{"compound": "RuO2", "space_group": "P42/mnm", "method": "MACE-MPA-0 (machine-learned potential)", "formation enthalpy [eV/atom]": -1.17, "experiment": "formation enthalpy -304.6 kJ/mol, or -1.0523 eV/atom (298 K)"}
{"compound": "As5Ga6N", "space_group": "P31m, No. 157", "method": "DFT-r2SCAN", "formation enthalpy [eV/atom]": -0.39}
{"compound": "La2AlGaO6", "space_group": "R-3", "method": "DFT-PBE", "formation enthalpy [eV/atom]": -2.96}
{"compound": "AgPSTe", "space_group": "Cc, No. 9", "method": "DFT-PBEsol", "formation enthalpy [eV/atom]": 0.00}
{"compound": "CdZnO2", "space_group": "R3m", "method": "PW91", "remark": "doubtful: it includes the strain energy of another functional's geometry", "formation enthalpy [eV/atom]": -1.23}
{"compound": "ordered Ba0.2Sr0.8", "space_group": "R-3m, No. 166", "method": "rev-vdW-DF2", "formation enthalpy [eV/atom]": 0.00}
{"compound": "ordered In0.125Ga0.125Al0.75", "space_group": "Immm, No. 71", "method": "PBE+D3(BJ)", "remark": "doubtful: it includes the strain energy of another functional's geometry", "formation enthalpy [eV/atom]": 0.11}
{"compound": "Ti7Nb3Si6", "space_group": "P-62m", "method": "optB88-vdW", "remark": "doubtful: it includes the strain energy of another functional's geometry", "formation enthalpy [eV/atom]": -0.66}
{"compound": "Ga4N6ScY", "space_group": "Cm, No. 8", "method": "PW91", "remark": "doubtful: it includes the strain energy of another functional's geometry", "formation enthalpy [eV/atom]": -0.79}
{"compound": "AlGaO6Sc2", "space_group": "Cm, No. 8", "method": "SevenNet-l3i5 (machine-learned potential)", "formation enthalpy [eV/atom]": -2.89}
{"compound": "NaTa2O6", "space_group": "Fd-3m", "method": "MACE-MPA-0 (machine-learned potential)", "formation enthalpy [eV/atom]": -2.59}
{"compound": "Sn2SeTe", "space_group": "P21/m", "system": "sheet, 1 layer", "method": "r2SCAN+rVV10", "formation enthalpy [eV/atom]": -0.22}
{"compound": "MoGeSi", "space_group": "I4mm", "method": "DFT-PBEsol", "remark": "doubtful: it includes the strain energy of another functional's geometry", "formation enthalpy [eV/atom]": -0.39}
{"compound": "Ba2O8TeW", "space_group": "I-4, No. 82", "method": "DFT-PBE", "formation enthalpy [eV/atom]": -2.20}
{"compound": "Ba2H3NO6", "space_group": "P-62m", "method": "DFT-PBE", "formation enthalpy [eV/atom]": -1.55}
{"compound": "ordered NbAs1.5P0.5", "space_group": "C2/m, No. 12", "method": "DFT (LDA)", "remark": "doubtful: it includes the strain energy of another functional's geometry", "formation enthalpy [eV/atom]": -0.62}
{"compound": "CdMg5O6", "space_group": "C2/m, No. 12", "method": "DFT-PBE", "formation enthalpy [eV/atom]": -2.40}
{"compound": "HfN6NbTa2Ti2", "space_group": "Pmm2, No. 25", "method": "DFT-r2SCAN", "formation enthalpy [eV/atom]": -1.50}
{"compound": "C2Ge4PbSi4Sn", "space_group": "Cm, No. 8", "method": "SCAN", "remark": "doubtful: it includes the strain energy of another functional's geometry", "formation enthalpy [eV/atom]": 0.44}
{"compound": "Pd4Au3Ag2In3", "space_group": "Imm2", "method": "vdW-DF-cx", "remark": "doubtful: it includes the strain energy of another functional's geometry", "formation enthalpy [eV/atom]": -0.30}
{"compound": "ordered W0.75Mo0.25", "space_group": "Cmmm, No. 65", "method": "PET-OMat-S (machine-learned potential)", "formation enthalpy [eV/atom]": 0.00}
{"compound": "AlAs2GaIn4P4", "space_group": "Cm, No. 8", "method": "DFT-PBE", "formation enthalpy [eV/atom]": -0.30}
{"compound": "Pt2Si2Th", "space_group": "P4/nmm, No. 129", "method": "DFT (LDA)", "remark": "doubtful: it includes the strain energy of another functional's geometry", "formation enthalpy [eV/atom]": -1.17}
{"compound": "CuO2Sn", "space_group": "P4mm, No. 99", "method": "MACE-MPA-0 (machine-learned potential)", "remark": "doubtful: it includes the strain energy of another functional's geometry", "formation enthalpy [eV/atom]": -0.95}